DFT results

According to HSE06, Mg on Si's site next to interstitial Cu in alpha-quartz SiO2 (P3221) (remark: Mg_Si–Cu_i(0) can rearrange into a lower defect; Mg_Si–Cu_i can rearrange into a lower defect) has an E(0/1−) - E_VBM of 3.95 eV and an E_CBM - E(0/1−) of 3.83 eV. At the HSE06 level, the Hf_Sr defect in strontium hafnium oxide Sr2Hf3O8 (#12) (remark: further charges may be stable) shows an E(2+/0) - E_VBM of 5.21 eV, an E_CBM - E(2+/0) of 0.74 eV, an E(0/1−) - E_VBM of 5.33 eV, an E_CBM - E(0/1−) of 0.62 eV, an E(1−/2−) - E_VBM of 5.68 eV and an E_CBM - E(1−/2−) of 0.28 eV. According to HSE06, the Gd_Ni defect in O1-NiO2 (#164) (remark: 4f levels left out) has an E(2+/1+) - E_VBM of 1.37 eV, an E_CBM - E(2+/1+) of 1.11 eV, an E(1+/0) - E_VBM of 1.49 eV, an E_CBM - E(1+/0) of 0.99 eV, an E(0/1−) - E_VBM of 1.50 eV and an E_CBM - E(0/1−) of 0.98 eV. At the r2SCAN with HSE06 band edges level, the Mg_Cu defect in calcium copper phosphide CaCuP (#194) shows an E(1+/0) - E_VBM of 0.38 eV and an E_CBM - E(1+/0) of 0.03 eV. At the r2SCAN with HSE06 band edges level, the O_i defect in normal spinel Mg2TiO4 (#227) shows an E(2+/1+) - E_VBM of 0.68 eV, an E_CBM - E(2+/1+) of 5.62 eV, an E(1+/0) - E_VBM of 1.39 eV, an E_CBM - E(1+/0) of 4.91 eV, an E(1−/2−) - E_VBM of 3.87 eV and an E_CBM - E(1−/2−) of 2.43 eV. According to r2SCAN, the Y_Ca-H_i associate in fluorite CaF2 (remark: the host may rearrange around Y_Ca–H_i(-1); the host may rearrange around Y_Ca–H_i(-2)) has an E(1−/2−) - E_VBM of 8.30 eV. At the HSE06 level, the V_Te defect in ScAlTeO6 (#163) (remark: further charges may be stable) shows an E(3+/1+) - E_VBM of 1.47 eV, an E_CBM - E(3+/1+) of 3.82 eV, an E(1+/0) - E_VBM of 1.93 eV, an E_CBM - E(1+/0) of 3.37 eV, an E(0/2−) - E_VBM of 2.73 eV and an E_CBM - E(0/2−) of 2.57 eV. At the HSE06 level, the V_Zn defect in ordered Cd0.75Zn0.25O (#31) (remark: further charges may be stable) shows an E(2+/0) - E_VBM of 0.79 eV, an E_CBM - E(2+/0) of 0.52 eV, an E(0/1−) - E_VBM of 0.98 eV, an E_CBM - E(0/1−) of 0.33 eV, an E(1−/2−) - E_VBM of 1.19 eV and an E_CBM - E(1−/2−) of 0.12 eV. According to HSE06, interstitial Cu in Cu3PSe3S (Cm) has an E(1+/0) - E_VBM of 1.09 eV and an E_CBM - E(1+/0) of 0.03 eV. According to r2SCAN, the C_O-N_O associate in monoclinic Ga2O3 has an E(3+/1+) - E_VBM of 1.49 eV and an E(1+/1−) - E_VBM of 1.84 eV. According to HSE06, vanadium incorporated on the Ti sublattice in monoclinic Bi4Ti3O12 (at (0.58, 0.25, 0.36), Wyckoff 2a) has an E(1+/0) - E_VBM of 1.76 eV, an E_CBM - E(1+/0) of 2.07 eV, an E(0/1−) - E_VBM of 2.64 eV, an E_CBM - E(0/1−) of 1.19 eV, an E(1−/2−) - E_VBM of 3.57 eV and an E_CBM - E(1−/2−) of 0.26 eV. At the HSE06 level, the V_Ca defect in CaB4S7 (#31) (remark: further charges may be stable) shows an E(2+/1−) - E_VBM of 0.88 eV, an E_CBM - E(2+/1−) of 2.89 eV, an E(1−/2−) - E_VBM of 0.93 eV and an E_CBM - E(1−/2−) of 2.84 eV. According to HSE06, the V_Y defect in yttrium bismuth selenide Y3BiSe6 (#11) (at (0.34, 0.25, 0.92) on a 2e lattice site) (remark: further charges may be stable) has an E(3+/1+) - E_VBM of 0.44 eV, an E_CBM - E(3+/1+) of 1.70 eV, an E(1+/3−) - E_VBM of 0.76 eV and an E_CBM - E(1+/3−) of 1.39 eV. According to HSE06, the Tb_Cd defect in K2Cd(SeO3)2 (#166) (remark: 4f levels left out) has an E(1+/1−) - E_VBM of 4.37 eV and an E_CBM - E(1+/1−) of 1.10 eV. At the HSE06 level, the S_F defect in Ba2ScO3F (#107) shows an E(1+/1−) - E_VBM of 1.35 eV and an E_CBM - E(1+/1−) of 3.68 eV. According to r2SCAN with HSE06 band edges, the Bi_Sc defect in bismuth scandium oxide Bi3ScO6 (#148) (at (0, 0, 0), Wyckoff 3a) (remark: further charges may be stable) has an E(2+/0) - E_VBM of 1.25 eV and an E_CBM - E(2+/0) of 2.21 eV.